alpha-sodium ferrite, element: Fe
functional: r2SCAN, contact part
Fermi contact hyperfine field at Fe: 23.5 T

Y<sub>2</sub>ZnFeO<sub>6</sub> (space group P2<sub>1</sub>/c, No. 14), element: Fe
functional: r2SCAN, contact part
Fermi contact hyperfine field at Fe: 14.8 T